DFT results

HSE06 on r2SCAN geometries run on amorphous InGaZnO4, O atom (bonded to 1 Ga and 2 Zn; 2.77 Å from the defect) at an O vacancy (charge +2; the missing O was bonded to 2 Ga and 1 Zn; nearest metals Ga at 2.1 Å, Zn at 2.2 Å, Ga at 2.6 Å, Zn at 3.0 Å and In at 3.2 Å) (remark: such values missed their lab check; a learned potential made the glass) finished: quadrupole coupling C_Q of ¹⁷O = 5.81 MHz